CH3N on Al/Co-terminated CoAl(110) by rev-vdW-DF2 (remark: this method missed its lab check) => formation energy referenced to gas-phase CH4, NH3 and H2 0.24 eV
product complex of the gas-phase protolysis MoH2Cp2 + N2H4 → MoH2(NH2NH)Cp + CpH, spin singlet by ωB97X-D3(BJ) => entropy with respect to the infinitely separated reactants (298 K, 1 bar) -173.2 J/(mol K), Hirshfeld group charge Q of the atoms originating from the first reactant -0.05 e
a-InGaZnO4 at a low density of 5.24 g/cm³, Ga atom (bonded to 4 O at 1.81 to 1.89 Å) (the 2nd highest in coupling of 3 such), sample 1, generated by quenching, no defect introduced by LAK on r2SCAN geometries (remark: such values missed their lab check; a learned potential made the glass) => ⁷¹Ga quadrupolar coupling constant C_Q 14.0 MHz
a vacancy of Ir in amorphous Ir45Ta55, mean over sites by RPBE on r2SCAN geometries (remark: not checked against measurements; a learned potential made the glass; only 2 sites gave a value; sites were chosen for an easy hop of the host's atom) => energy of formation with respect to bulk Ir 2.54 eV